When ordered Ga₀.₅Al₀.₅N (P3m1) is calculated with PBEsol, the theoretical density is 4.741 g/cm^3, the average nearest-neighbor distance is 1.909 angstrom, the lattice parameter a is 3.146 angstrom, the lattice constant c is 5.096 angstrom and the mean Ga-site bond distance (CN = 4) is 1.940 angstrom.
We ran MACE-MPA-0 (machine-learned potential) on CaIn2 (P63/mmc) (+2.4% biaxial strain in the (0001) plane) and found that its energy difference ΔE with respect to the unstrained lattice is 7.482 meV atom⁻¹ and its average in-plane normal stress (+ tensile, − compressive) is 1.727 GPa.
We ran SevenNet-0 (machine-learned potential) on TiRu₂IrO₈ (P2/m) (+0.8% uniaxial strain along [100]) and found that its cell volume per atom is 10.9 Å³ per atom.
We ran r2SCAN+rVV10 on MgZnNBr (R3m) and found that its m_e* is 0.18 mₑ.
We ran PBE on Na₂AgF₄ (Cmmm) and found that its ΔE_f is -1.97 eV per atom.
We ran HSE06 on ordered Si₀.₅Ge₂.₅P₄ (Pm) and found that its calculated minimum direct band gap is 0.297 eV.
When MnNiTi₂O₆ (R3) is calculated with PBEsol (remark: not the ground state), the ΔE_f is -2.32 eV per atom.
When Zr₃VO₈ (Pm3̄m) (at 4 GPa) is calculated with HSE06, the largest single-site spin moment (m_max) is 1.001 μ_B.
We ran MACE-MPA-0 (machine-learned potential) on ordered Si₀.₅Ge₀.₅ (Cm) and found that its cell volume per atom is 21.7 Å³ per atom.
When CuAsTe₂ (P4̄m2) is calculated with PBEsol, the theoretical density is 5.873 g/cm^3, the average nearest-neighbor distance is 2.619 angstrom, the lattice parameter a is 4.645 angstrom and the mean Te-site bond distance (CN = 4) is 2.661 angstrom.
We ran AM05 on Mo₃Fe₃Sn₂ (Amm2) (+2.4% uniaxial strain along [001]) and found that its net magnetization is 0.87 μB/atom.
We ran PBE+D3(BJ) on ordered AlAs₀.₄Sb₀.₆ (I4̄m2) and found that its bulk elastic modulus is 60 GPa.
When In₄Al₃P₃As₄ (R3m) (+1% biaxial strain in the (0001) plane, other dimensions held) is calculated with PBE+D3, the calculated band gap E_g is 0.43 eV.
We ran rev-vdW-DF2 on ScBN₂ (P6̄m2) and found that its ΔE_f is -0.03 eV per atom.
We ran LDA on HfSiGe₂ (Pm) (remark: doubtful) and found that its electronic density of states near the Fermi level (within about 0.2 eV) is 0.656 states/eV per atom and its average Fermi velocity is 3.787 10⁵ m/s.
When NaLiMn₄S₈ (F4̄3m) (+1% biaxial strain in the (110) plane) is calculated with PBEsol (remark: doubtful), the electronic density of states near the Fermi level (within about 0.4 eV) is 0.497 states/eV per atom and the spin polarisation of the electronic states near the Fermi level is -83.22 %.
When rock-salt InSe (Fm3̄m) is calculated with rev-vdW-DF2, the cell volume per atom is 25.9 Å³ per atom.
We ran rev-vdW-DF2 on WMo₃Se₄Te₄ (Pm) (+2.25% biaxial strain in the (001) plane) and found that its average in-plane normal stress (+ tensile, − compressive) is 3.683 GPa.
We ran r2SCAN+D3(BJ) on alpha-LiAlO2 (R-3m) and found that its m_e* is 0.52 mₑ.
We ran HSE06@PBE on Hg₂TeO₃ (Pma2) (at 0.5 GPa) (remark: doubtful: the step to a band edge, which was taken from another method's bands, may not hold here) and found that its calculated band gap E_g is 2.79 eV.
We ran PBE on ZrNbC2 (R-3m) and found that its cell volume per atom is 12.0 Å³ per atom.
We ran PET-OMat-S (machine-learned potential) on PdCrO₂ (C2/m) (-1.5% biaxial strain in the (001) plane) and found that its energy difference ΔE with respect to the unstrained lattice is 4.733 meV atom⁻¹ and its average in-plane normal stress (+ tensile, − compressive) is -4.372 GPa.
When ordered Ge₀.₃₁₂₅Si₀.₆₈₇₅ (Pm) (+1% biaxial strain in the (010) plane) is calculated with r²SCAN, the first-shell Ge bond distance (max.) is 2.471 angstrom and the out-of-plane strain ε_⊥ for the (010) orientation is -0.395 %.
We ran PBE on zinc-blende AlP and found that its cell volume per atom is 20.9 Å³ per atom.